Computed values

compound; space group; functional; remark; result
Ta7DyO19; #188; r²SCAN shifted to the HSE06 gap; 4f levels left out; "photon energy at which the direct absorption coefficient reaches 1 μm⁻¹ 4.95 eV; calculated E_onset − E_g 0.11 eV; photon energy at which the direct absorption coefficient reaches 10 μm⁻¹ 5.30 eV; direct absorption coefficient at 589 nm 0.00 per μm; ideal solar cell efficiency η (thickness L = 0.5 μm, direct absorption) 0.0 %"
Sn2Ga3In; #63; r²SCAN; -; "unscreened free-carrier plasma energy ħω_p 8.11 eV; lowest principal unscreened plasma frequency 6.72 eV; first (lowest) plasmon energy 12.92 eV; negative of the ratio of the real to the imaginary part of the permittivity at 633 nm 1.2; solar absorptance α_s (opaque) 16 %; luminous transmittance of a 10 nm thick film 14 %"
C8H8Cl2O4S; #2; r²SCAN+rVV10; -; hole eff. mass (2° from c) 12 mₑ
Cd2Mg2RbSb3; #47; r²SCAN+rVV10; -; "hole effective mass along the c axis 0.25 mₑ; effective mass of holes in the a direction 1.1 mₑ; hole effective mass along b 1.2 mₑ"